Relaxed structures from a DFT study of the reaction SiH2Cl2* → SiHCl2* + H* on Si-terminated MnP-type RhSi(011) (axes b < a < c) precovered with 8.8 Cl per nm²

They can include metastable forms and reference structures, such as a clean host or a free molecule. Learned potentials proposed many of the starting structures, and made any amorphous part.

A slab (Cl14Rh48Si48), relaxed in rev-vdW-DF2 with the first 48 atoms held:
110
Lattice="13.2151 0 0 -5.5688 11.9845 0 0 0 25" pbc="T T F"
Si 12.645 1.027 6
Si 5.431 1.414 6
Si 7.949 4.023 6
Si 0.735 4.41 6
Si 3.253 7.019 6
Si 9.255 7.406 6
Si -1.443 10.016 6
Si 4.559 10.403 6
Rh 10.353 0.718 6.726
Rh 1.421 2.201 6.726
Rh 5.657 3.714 6.726
Rh 9.94 5.197 6.726
Rh 0.961 6.71 6.726
Rh 5.244 8.194 6.726
Rh -3.735 9.707 6.726
Rh 0.548 11.19 6.726
Rh 3.475 0.243 6.992
Rh 7.711 1.756 6.992
Rh -1.221 3.239 6.992
Rh 3.015 4.752 6.992
Rh 7.298 6.235 6.992
Rh -1.681 7.748 6.992
Rh 2.602 9.231 6.992
Rh 6.838 10.744 6.992
Si 3.701 2.543 7.718
Si 9.702 2.93 7.718
Si -0.995 5.539 7.718
Si 5.006 5.926 7.718
Si 7.524 8.535 7.718
Si 0.31 8.922 7.718
Si 2.828 11.531 7.718
Si -4.386 11.918 7.718
Si 0.161 2.173 8.795
Si 6.162 2.559 8.795
Si 8.68 5.169 8.795
Si 1.466 5.556 8.795
Si 3.984 8.165 8.795
Si -3.23 8.552 8.795
Si -0.712 11.161 8.795
Si 5.289 11.548 8.795
Rh 6.848 0.35 9.521
Rh 11.084 1.863 9.521
Rh 2.152 3.346 9.521
Rh 6.388 4.859 9.521
Rh -2.544 6.343 9.521
Rh 1.692 7.856 9.521
Rh 5.975 9.339 9.521
Rh -3.004 10.852 9.521
Rh 3.753 5.948 9.739
Rh -0.942 8.948 9.748
Rh 4.235 1.407 9.788
Rh 8.443 2.936 9.784
Rh -0.468 4.389 9.762
Rh 8.047 7.388 9.758
Rh 3.36 10.399 9.786
Rh 7.573 11.926 9.799
Si 9.093 0.734 10.516
Si 1.955 1.085 10.521
Si 4.398 3.736 10.479
Si 10.475 4.086 10.501
Si -0.307 6.727 10.49
Si 5.77 7.068 10.494
Si 8.219 9.709 10.516
Si 1.076 10.056 10.514
Si 5.644 0.397 11.6
Si 11.628 0.821 11.606
Si 6.922 3.788 11.593
Si 9.49 6.46 11.644
Si 2.228 6.757 11.647
Si 4.771 9.403 11.592
Si 0.974 3.441 11.656
Si -2.459 9.787 11.658
Rh 2.998 4.557 12.199
Rh 7.174 6.101 12.248
Rh -1.711 7.581 12.217
Rh 3.346 0.124 12.31
Rh 7.616 1.57 12.301
Rh -1.351 3.134 12.288
Rh 2.478 9.076 12.278
Rh 6.73 10.579 12.317
Rh 9.178 4.134 12.441
Rh 0.292 5.629 12.439
Rh 0.661 1.141 12.472
Rh 5.012 2.623 12.477
Rh 4.516 7.133 12.473
Rh 8.803 8.648 12.467
Rh -0.174 10.134 12.498
Rh 4.126 11.621 12.491
Si 9.809 1.989 13.333
Si 2.733 2.352 13.311
Si -1.992 5.345 13.266
Si 0.396 7.92 13.336
Si 6.562 8.238 13.295
Si -4.263 10.945 13.335
Si 1.895 11.217 13.347
Si 5.06 4.959 13.355
Cl 8.013 5.123 14.342
Cl 6.357 1.965 14.387
Cl -0.468 2.201 14.376
Cl 3.337 8.102 14.373
Cl 5.498 10.963 14.399
Cl -1.348 11.14 14.397
Cl -2.013 5.373 15.329
Cl 6.749 8.116 15.348
Cl 9.705 2.012 15.393
Cl 2.672 2.394 15.373
Cl 4.965 5 15.413
Cl 0.32 7.878 15.399
Cl -4.35 10.908 15.399
Cl 1.953 11.116 15.408
